Simulation summary

Ca2CeTaN4 (space group P2/m) / r2SCAN / ρλ product along the least favorable axis 32.8 ×10⁻¹⁶ Ω m²
La2BiS (space group R-3m) / r²SCAN+rVV10 / ρλ product along the least favorable axis 24.4 ×10⁻¹⁶ Ω m²
rhombohedral NaTl2Rh3O8 (space group R3m) / r2SCAN / ρλ product along the least favorable axis 595 ×10⁻¹⁶ Ω m²
YNiSi (space group Pnma) / r2SCAN / ρλ product along the least favorable axis 24.8 ×10⁻¹⁶ Ω m²
orthorhombic MgIrZn (space group Imma) / r2SCAN / ρλ product along the least favorable axis 29.6 ×10⁻¹⁶ Ω m²
tetragonal Sc4RuPt3 (space group P4/mmm) / r2SCAN / ρλ product along the least favorable axis 12.0 ×10⁻¹⁶ Ω m²
tetragonal TiPd4Zn2Ga (space group P4/mmm) / r2SCAN / ρλ product along the least favorable axis 21.9 ×10⁻¹⁶ Ω m²
monoclinic Y3Pt4Al7 (space group C2/m) / r2SCAN / ρλ product along the least favorable axis 42.6 ×10⁻¹⁶ Ω m²
hexagonal SrNi4B (space group P6/mmm) / r2SCAN / ρλ product along the least favorable axis 22.7 ×10⁻¹⁶ Ω m²
tetragonal CoNi3Ga4 (space group I4/mmm) / r2SCAN / ρλ product along the least favorable axis 23.7 ×10⁻¹⁶ Ω m²
trigonal MgMnAsO6 (space group P-31c) / r²SCAN+U / ρλ product along the least favorable axis 87.9 ×10⁻¹⁶ Ω m² / degree of spin polarization of the current 100 %
rhombohedral CuAu4Zn2Al (space group R-3m) / r2SCAN / ρλ product along the least favorable axis 11.0 ×10⁻¹⁶ Ω m²
YRh3Si7 (space group R-3c) / r2SCAN / ρλ product along the least favorable axis 156 ×10⁻¹⁶ Ω m²
hexagonal GdPdZn (space group P-62m) / r2SCAN / ρλ product along the least favorable axis 25.9 ×10⁻¹⁶ Ω m²
tetragonal La2MgNi3Ga4 (space group P-4m2) / r2SCAN / ρλ product along the least favorable axis 39.9 ×10⁻¹⁶ Ω m²
Cr3RhTe8 (space group R-3m) / r²SCAN+rVV10 / ρλ product along the least favorable axis 44.4 ×10⁻¹⁶ Ω m² / degree of spin polarization of the current 14 %
monoclinic Ca2Pt2Zn (space group C2/c) / r2SCAN / ρλ product along the least favorable axis 35.3 ×10⁻¹⁶ Ω m²
Ti4Cr2In5 (space group P2/m) / r2SCAN / ρλ product along the least favorable axis 82.2 ×10⁻¹⁶ Ω m²
monoclinic LaPdScTe3 (space group P2_1/m) / r²SCAN+rVV10 / ρλ product along the least favorable axis 713 ×10⁻¹⁶ Ω m²
BaCaAu2Ge2 (space group P-3m1) / r2SCAN / ρλ product along the least favorable axis 26.3 ×10⁻¹⁶ Ω m²
tetragonal VMo8 (space group I4/mmm) / r2SCAN / ρλ product along the least favorable axis 7.75 ×10⁻¹⁶ Ω m²
monoclinic V32N3 (space group P2/m) / r2SCAN / ρλ product along the least favorable axis 22.3 ×10⁻¹⁶ Ω m²
ZrRhIr2 (space group P4/mmm) / r2SCAN / ρλ product along the least favorable axis 9.24 ×10⁻¹⁶ Ω m²
TiPtCuAu (space group I-4m2) / r2SCAN / ρλ product along the least favorable axis 78.2 ×10⁻¹⁶ Ω m²
monoclinic Fe6Ga2Al (space group C2/m) / r2SCAN / ρλ product along the least favorable axis 19.0 ×10⁻¹⁶ Ω m² / degree of spin polarization of the current 75 %
Nb2WFe (space group P4/mmm) / r2SCAN / ρλ product along the least favorable axis 9.17 ×10⁻¹⁶ Ω m² / degree of spin polarization of the current -25 %
tetragonal YCu4Al8 (space group I4/mmm) / r2SCAN / ρλ product along the least favorable axis 18.1 ×10⁻¹⁶ Ω m²
orthorhombic CaAgSn3 (space group Cmmm) / r2SCAN / ρλ product along the least favorable axis 51.4 ×10⁻¹⁶ Ω m²
hexagonal MgMn3Ru3P4 (space group P-6m2) / r2SCAN / ρλ product along the least favorable axis 32.0 ×10⁻¹⁶ Ω m²
monoclinic KCu4F8 (space group C2/m) / r²SCAN+U / ρλ product along the least favorable axis 619 ×10⁻¹⁶ Ω m² / degree of spin polarization of the current -100 %
hexagonal Y5MgAl3 (space group P6_3/mcm) / r2SCAN / ρλ product along the least favorable axis 35.4 ×10⁻¹⁶ Ω m²
rhombohedral BaMg2Ni9 (space group R-3m) / r2SCAN / ρλ product along the least favorable axis 20.5 ×10⁻¹⁶ Ω m² / degree of spin polarization of the current 24 %